RPA+rSE@PBEsol//r2SCAN+rVV10 predicts that EtSH adsorbed on Si(100)-(2×1), with one H on each dimer atom (molecular adsorbate, areal density 0.85 nm⁻²) (remark: not checked against measurements) has an adsorption energy (negative if bound) of -0.30 eV.

RPBE-D3//r2SCAN+rVV10 gives N<sub>2</sub> on Si-CH<sub>3</sub>-terminated α-cristobalite SiO<sub>2</sub>(101) (4.9 Si-CH<sub>3</sub> per nm²) (molecular adsorbate, areal density 0.61 nm⁻²) (remark: not checked against measurements) an adsorption energy (negative if bound) of -0.14 eV.

RPBE-D3//r2SCAN+rVV10 predicts that N<sub>2</sub>O on clean α-Al<sub>2</sub>O<sub>3</sub>(0001) (molecular adsorbate, areal density 0.73 nm⁻²) has an adsorption energy (negative if bound) of -0.49 eV.

r2SCAN+rVV10 gives the O adatom on hydroxylated monoclinic HfO<sub>2</sub>(001) with 7.6 bridging OH per nm² (0.95/nm² coverage) (remark: not checked against measurements) an adsorption energy (negative if bound) of -2.33 eV and an adsorption energy (against half a free O2 molecule) of 0.50 eV.

rev-vdW-DF2 gives PhSH adsorbed on bare Ru(0001) (molecular adsorbate, areal density 0.99 nm⁻²) (remark: the same calculation in r2SCAN+rVV10 missed its lab check; at best metastable, as a reacted form is lower in r2SCAN+rVV10) an adsorption energy (negative if bound) of -3.25 eV.

optB88-vdW//rev-vdW-DF2 predicts that MoH2Cp2 adsorbed on Mo(110) precovered with 4.6 H per nm² (slab area 1.75 × 10⁻¹⁴ cm² per cell) (remark: the same calculation in rev-vdW-DF2 missed its lab check on clean surfaces) has an adsorption energy (negative if bound) of -4.30 eV.